Simulation summary

Crystal	Symmetry	System	Theory	Result
LiBaBi	P4/nmm	-	WC	orientationally averaged effective hole mass (harmonic average) 0.149 m_0
Mo4Pt3Ag	Cmm2	neutral N interstitial, 32-atom host supercell	HSE06	DOS within ~0.4 eV of EF 0.442 states/eV per atom